Calculated properties

## Si in place of Ga at the interface of Au(001) on β-Ga2O3(100), 0.71×10¹⁴ per cm²
r2SCAN results
remark: an idealized interface; this method failed its lab check on Si and Ge
segregation energy (from the interior of β-Ga2O3): -0.13 eV

## Hf_Si at the SiO₂/4H-SiC(0001) interface, 1.74×10¹⁴ per cm²
HSE06 results
remark: a nearly equal site gives another shift; an idealized interface; this method failed its lab check
segregation energy (from the interior of 4H-SiC): -3.30 eV

## Pt in place of Ti at the interface of TiSi(101) on Si(001), 1.69×10¹⁴ per cm²
r2SCAN results
remark: another sort of site lies lower; a lone dopant may differ; an idealized interface; this method failed its lab check
segregation energy (from the interior of TiSi): -0.12 eV
shift of the electron barrier (doped less clean): 0.00 eV

## interfacial Fe interstitial in the graded model of SiO₂ on Si(001), 1.69×10¹⁴ per cm²
r2SCAN results
remark: an idealized interface; this method failed its lab check
segregation energy (from the interior of Si): 0.08 eV
potential step from the dopant (rise of SiO2's bands against Si's): -0.12 eV

## Ge substituting for Si at the CoSi₂(110)/Si(110) interface, 1.59×10¹⁴ per cm²
HSE06 results
remark: the contact is strongly strained; an idealized interface; the same calculation in r2SCAN failed its lab check
segregation energy (from the interior of Si): -0.01 eV
segregation energy (from the interior of CoSi2): -0.61 eV
partition energy (inside CoSi2 less inside Si): 0.60 eV

## indium substituted for aluminum or gallium at the interface between AlAs and the GaAs(001) substrate, 1.56×10¹⁴ per cm²
r2SCAN results
segregation energy (from the interior of GaAs): -0.05 eV
segregation energy (from the interior of AlAs): 0.01 eV
partition energy (inside AlAs less inside GaAs): -0.07 eV
shift of the band offsets (AlAs less GaAs): 0.01 eV

## Ga substituting for Si at the NiSi(001)/Si(001) interface, 0.56×10¹⁴ per cm²
r2SCAN results
remark: the contact is strongly strained; an idealized interface; this method failed its lab check
segregation energy (from the interior of Si): -1.05 eV
segregation energy (from the interior of NiSi): -0.35 eV

## Cu as an interstitial at the interface of NiSi(101) on Si(111), 1.95×10¹⁴ per cm²
r2SCAN results
remark: another sort of site lies lower; a lone dopant may differ; an idealized interface; this method failed its lab check
segregation energy (from the interior of Si): -1.80 eV
segregation energy (from the interior of NiSi): -1.83 eV
partition energy (inside NiSi less inside Si): 0.03 eV
shift of the electron barrier (doped less clean): 0.10 eV

## phosphorus substituted for germanium or silicon at the interface between SiO₂ and the Si₀.₇₅Ge₀.₂₅(001) substrate, 1.66×10¹⁴ per cm²
HSE06 results
remark: a nearly equal site gives another shift; an idealized interface; this method failed its lab check
segregation energy (from the interior of Si0.75Ge0.25): -0.04 eV

## Sn-doped TiSi(101)/Si(001) interface (Sn on Si site), 1.69×10¹⁴ per cm²
HSE06 results
remark: an idealized interface; the same calculation in r2SCAN failed its lab check
segregation energy (from the interior of Si): -0.34 eV
segregation energy (from the interior of TiSi): -1.55 eV
partition energy (inside TiSi less inside Si): 1.21 eV
shift of the electron barrier (doped less clean): -0.05 eV

## O interstitial defect at the TiSi₂ (C54)(111) / Si(001) interface, 1.12×10¹⁴ per cm²
HSE06 results
remark: an idealized interface; the same calculation in r2SCAN failed its lab check
segregation energy (from the interior of Si): -0.74 eV
segregation energy (from the interior of C54-TiSi2): -2.48 eV
partition energy (inside C54-TiSi2 less inside Si): 1.74 eV
shift of the electron barrier (doped less clean): -0.04 eV

## 4H-SiC(000-1)/TiC(111) heterointerface with Sb atoms occupying Si sites, 3.05×10¹⁴ per cm²
r2SCAN results
remark: a nearly equal site gives another shift; an idealized interface; this method failed its lab check on Si and Ge
segregation energy (from the interior of 4H-SiC): -0.20 eV

## In in place of Ge or Si at the interface of SiO2 on Si0.5Ge0.5(001), 0.81×10¹⁴ per cm²
r2SCAN results
remark: an idealized interface; this method failed its lab check
segregation energy (from the interior of Si0.5Ge0.5): -0.16 eV

## Se_Ge at the GaAs/Ge(001) heterointerface, 1.55×10¹⁴ per cm²
r2SCAN results
segregation energy (from the interior of Ge): -0.37 eV
shift of the band offsets (GaAs less Ge): 0.37 eV

## interfacial As_Si in the C49-TiSi₂(131)/Si(111) contact, 0.65×10¹⁴ per cm²
r2SCAN results
remark: the reference site may not be converged; an idealized interface; this method failed its lab check
segregation energy (from the interior of Si): -1.08 eV
segregation energy (from the interior of C49-TiSi2): -1.28 eV

## interstitial fluorine at the interface of Si₀.₅Ge₀.₅ grown on (001)-oriented germanium, 0.78×10¹⁴ per cm²
r2SCAN results
remark: the alloy is an ordered stand-in
segregation energy (from the interior of Ge): -0.24 eV
segregation energy (from the interior of Si0.5Ge0.5): -0.10 eV

## In impurity on the Ga site at the Au(001)/GaAs(001) interface, 1.56×10¹⁴ per cm²
HSE06 results
remark: an idealized interface; the same calculation in r2SCAN failed its lab check on Si and Ge
segregation energy (from the interior of GaAs): -0.31 eV

## Al(001) contact on As-terminated GaAs(001) with As replaced by O at the interface, 1.56×10¹⁴ per cm²
r2SCAN results
remark: a nearly equal site gives another shift; an idealized interface; this method failed its lab check on Si and Ge
segregation energy (from the interior of GaAs): -1.26 eV
shift of the electron barrier (doped less clean): -0.25 eV

## interfacial S on Si lattice sites at the Al(001)/Si(001) contact, 1.69×10¹⁴ per cm²
HSE06 results
remark: the contact is strongly strained; the reference site may not be converged; a lone dopant may differ; an idealized interface; the same calculation in r2SCAN failed its lab check
segregation energy (from the interior of Si): -2.75 eV

## Pt substituting for Co at the type-B CoSi₂(111)/Si(111) interface, 1.95×10¹⁴ per cm²
HSE06 results
remark: the contact is strongly strained; an idealized interface; the same calculation in r2SCAN failed its lab check
segregation energy (from the interior of CoSi2): 0.50 eV

## W dopant on the interfacial Ti site of the TiSi(001)/Si(111) contact, 1.95×10¹⁴ per cm²
r2SCAN results
remark: the contact is strongly strained; an idealized interface; this method failed its lab check
segregation energy (from the interior of TiSi): -0.23 eV

## Ge-doped ZrSi(001)/Si(111) interface (Ge on Si site), 0.49×10¹⁴ per cm²
r2SCAN results
remark: the contact is strongly strained; an idealized interface; this method failed its lab check
segregation energy (from the interior of Si): -0.13 eV
segregation energy (from the interior of ZrSi): -0.39 eV

## interstitial chlorine at the interface of GeO₂ grown on (001)-oriented germanium, 1.55×10¹⁴ per cm²
r2SCAN results
remark: another sort of site lies lower; a nearly equal site gives another shift; an idealized interface; this method failed its lab check
segregation energy (from the interior of Ge): -2.01 eV

## F as an interstitial at the interface of Al(001) on Si(001), 1.69×10¹⁴ per cm²
r2SCAN results
remark: another sort of site lies lower; the contact is strongly strained; a lone dopant may differ; an idealized interface; this method failed its lab check
segregation energy (from the interior of Si): -2.29 eV
segregation energy (from the interior of Al): -1.76 eV
partition energy (inside Al less inside Si): -0.53 eV